Computed values

SrTa2O6 [P4/mmm]; r²SCAN; magnetic moment per atom 0.00 μ_B/atom
Cl3 Zr1 [Cmcm, No. 63]; r2SCAN+rVV10; highest magnetic moment on any atom 0.21 Bohr magnetons; net magnetization 0.00 T; ferromagnetic stabilization energy relative to the lowest competing magnetic order -10 meV per magnetic atom
Rh2CrGe [I4/mmm]; r²SCAN; magnetic moment per atom 0.00 μ_B/atom
Ca1 Cr2 Se4 [Fd-3m, No. 227]; r²SCAN; ferromagnetic stabilization energy relative to the lowest competing magnetic order 29 meV per magnetic atom
Lu2 O2 Se1 [P63/mmc, No. 194]; rev-vdW-DF2; average volume per atom 16.3 A^3/atom
Ca1 Cu2 Sn2 [C2/m, No. 12]; r²SCAN; mass density 6.37 g/cm³; energy relative to the most stable decomposition products -11 meV/atom; atomisation energy per atom 3.62 eV per atom; N(E_F) 0.34 per eV per atom
K2 Mg1 Sn1 [P63/mmc, No. 194]; r2SCAN+rVV10; magnetic moment per atom 0.00 μ_B/atom
PrHg4Zn2 [I4/mmm]; r²SCAN; ΔE_f -0.17 eV per atom